When the removal of one surface atom as SiBr2(g) on H-terminated Si(100)-(2×1), one H per dimer atom, after substituting Br for 5.1 H per nm² (1.18 nm² supercell) is calculated with rev-vdW-DF2//r2SCAN+rVV10 (remark: not checked against measurements; an upper bound), the removal energy at the easiest site found, with any ligands taken from the surface is 4.97 eV.
We ran RPBE//r2SCAN+rVV10 on the removal of one surface atom as GeCl4(g) on Si0.5Ge0.5(100)-(2×1) with one H per dimer atom, after Cl substitution of 4.9 H per nm² (1.23 nm² supercell) (remark: not checked against measurements; an upper bound; one random arrangement of the alloy) and found that its removal energy at the easiest site found, with any ligands taken from the surface is 5.36 eV.